DFT results

An O atom (bonded to 2 In and 1 Ga; 2.25 Å from the defect) at interstitial H (charge +1; as a hydroxyl; nearest metals In at 2.5 Å, In at 2.6 Å, In at 2.8 Å, Ga at 3.1 Å and In at 3.1 Å) in amorphous InGaZnO_x (In/Ga/Zn molar ratio 4/1/1) was studied in r2SCAN meta-GGA (remark: not checked against measurements; a learned potential made the glass; without the cell's charged background, about 0.2 eV higher per unit of positive charge; with the core hole its sign may differ), where its O 1s binding energy shift in the initial-state approximation, relative to the O mean in the pristine film equals 0.01 eV and its ΔEB(O 1s, initial state) with respect to the same site in the defect-free cell equals 0.19 eV.